Computed values

Task: estimate the OFR2 result for MgCd₂ZnS₄ (space group P3m1).
Answer: orientationally averaged effective hole mass (harmonic average) 0.521 m₀

Task: estimate the DFT-PBEsol result for Mg2Al3GaO8 (space group Cm) (remark: doubtful).
Answer: orientationally averaged effective hole mass (harmonic average) 1.260 m₀

Task: estimate the r2SCAN+rVV10 result for NaNCO (space group R3m) (P = 2.5 GPa).
Answer: orientationally averaged effective hole mass (harmonic average) 2.033 m₀

Task: estimate the WC result for AuAlS₂ (space group I4̄2d).
Answer: orientationally averaged effective hole mass (harmonic average) 0.451 m₀

Q: What does MGGAC give for Ag₂Pb₂S₃ (space group C2/m)?
A: The orientationally averaged effective hole mass (harmonic average) is 0.582 m₀.

Q: What does DFT-r2SCAN give for Ba₂CaSb₂ (space group P3̄m1)?
A: The orientationally averaged effective hole mass (harmonic average) is 0.338 m₀.

Task: estimate the HSE06+D3(BJ) result for SiGe₃S₄Se₄ (space group P1) (remark: doubtful).
Answer: orientationally averaged effective hole mass (harmonic average) 0.863 m₀

Q: What does DFT-r2SCAN give for Sn₃Si₃N₈ (space group R3̄m)?
A: The orientationally averaged effective hole mass (harmonic average) is 1.085 m₀.

Q: What does DFT-r2SCAN give for cesium calcium iodide (CsCaI₃) (space group Cmcm)?
A: The orientationally averaged effective hole mass (harmonic average) is 1.024 m₀.

Task: estimate the DFT-r2SCAN result for Zr₂SnGeO₈ (space group Cmmm).
Answer: orientationally averaged effective hole mass (harmonic average) 1.779 m₀, Voigt–Reuss–Hill shear modulus 107.5 GPa, aggregate Young's modulus Y (VRH) 277.0 GPa, Poisson's ratio νH in the Hill approximation 0.288 and polycrystalline longitudinal sound velocity 7.849 km/s

Task: estimate the OFR2 result for Cu₂ZnI₄ (space group P4̄2m).
Answer: orientationally averaged effective hole mass (harmonic average) 0.627 m₀

Task: estimate the vdW-DF3-opt1 result for PbSbO2I (space group Cmcm) (remark: doubtful).
Answer: orientationally averaged effective hole mass (harmonic average) 0.928 m₀

Task: estimate the DFT-r2SCAN result for InAl₃AsSb₃ (space group Cm).
Answer: orientationally averaged effective hole mass (harmonic average) 0.177 m₀

Task: estimate the DFT-r2SCAN result for CsYTe2 (space group R3m).
Answer: orientationally averaged effective hole mass (harmonic average) 0.441 m₀

Q: What does r2SCAN+D3(BJ)-ATM give for K₂ZrCl₂I₄ (space group C2/m)?
A: The orientationally averaged effective hole mass (harmonic average) is 0.971 m₀.

Task: estimate the DFT-HSE06 result for Li3Cl2At (space group Imm2) (remark: doubtful).
Answer: orientationally averaged effective hole mass (harmonic average) 0.776 m₀

Task: estimate the DFT (LDA) result for BaSrAuP (space group F4̄3m).
Answer: orientationally averaged effective hole mass (harmonic average) 0.233 m₀

Task: estimate the HLE17 result for BaZn₂O₃ (space group Immm).
Answer: orientationally averaged effective hole mass (harmonic average) 1.114 m₀

Q: What does rVV10 give for Hf₂SSe₃ (space group P1̄)?
A: The orientationally averaged effective hole mass (harmonic average) is 0.287 m₀.

Task: estimate the DFT-r2SCAN result for KCs2BP2 (space group I4/mmm).
Answer: orientationally averaged effective hole mass (harmonic average) 0.927 m₀

Q: What does DFT-r2SCAN give for In₄GaP₄As (space group Imm2)?
A: The orientationally averaged effective hole mass (harmonic average) is 0.165 m₀.

Task: estimate the OFR2 result for Zn₄TeS₃ (space group Pm).
Answer: orientationally averaged effective hole mass (harmonic average) 0.350 m₀

Q: What does DFT-r2SCAN give for AgY₂AsTe₂ (space group I4̄m2)?
A: The orientationally averaged effective hole mass (harmonic average) is 0.693 m₀.

Q: What does DFT-PBEsol give for MgP₄O₈ (space group P1̄) (remark: doubtful)?
A: The orientationally averaged effective hole mass (harmonic average) is 1.854 m₀.

Q: What does DFT-r2SCAN give for SnGe₂Si₆C (space group Cm)?
A: The orientationally averaged effective hole mass (harmonic average) is 0.198 m₀, the highest phonon frequency at q = 0 for the cell used in the calculation is 626.9 cm-1 and the mixing energy relative to Ge₃Si₆C and Sn₃Si₆C in the Cm structure is -34.61 meV per atom.

Task: estimate the DFT-r2SCAN result for LiAgTa2Se6 (space group R3) (remark: doubtful).
Answer: orientationally averaged effective hole mass (harmonic average) 0.736 m₀

Task: estimate the DFT (LDA) result for CsTlPb₂Cl₆ (space group R3) (remark: doubtful: it relaxed to a cell whose proportions differ from the given one's by over 8%).
Answer: orientationally averaged effective hole mass (harmonic average) 0.713 m₀, elastic constant C11 44.48 GPa, elastic constant C12 34.27 GPa, elastic constant C13 18.78 GPa and elastic constant C33 13.09 GPa

Q: What does DFT-PBEsol give for K₂CaSnGeS₄ (space group Cm) (remark: doubtful)?
A: The orientationally averaged effective hole mass (harmonic average) is 0.441 m₀.

Q: What does MVS give for CuHg₂GaS₄ (space group I4̄)?
A: The orientationally averaged effective hole mass (harmonic average) is 0.378 m₀.

Q: What does HSE06+D3(BJ) give for Ga₂Se₅ (space group C2/m)?
A: The orientationally averaged effective hole mass (harmonic average) is 0.349 m₀, the Voigt–Reuss–Hill shear modulus is 19.77 GPa, the aggregate Young's modulus Y (VRH) is 48.03 GPa and the Poisson's ratio νH in the Hill approximation is 0.215.

Q: What does DFT-PBEsol give for Cs₂Al₂SeS₃ (space group Pm) (remark: doubtful)?
A: The orientationally averaged effective hole mass (harmonic average) is 3.216 m₀.

Task: estimate the OFR2 result for Mg2Sc2N2SO (space group I4/mmm).
Answer: orientationally averaged effective hole mass (harmonic average) 0.349 m₀